Calculated properties

compound	symmetry	case	functional	mean atomic volume [Å³/atom]
ordered Sc0.6Al0.4N	R-3m	under biaxial strain of -3% in the (0001) plane	PET-OMat-S (machine-learned potential)	10